Calculated properties

formula, symmetry, system, functional, net μ_spin per cell [Bohr magnetons], maximum local spin moment [Bohr magnetons]
Cd₆ZnS₄Se₃, #160, "antimony incorporated on the sulfur sublattice (SbS) (site 3 of 4), substitution level 1/12", r2SCAN+D3(BJ)-ATM, 0.996, 0.303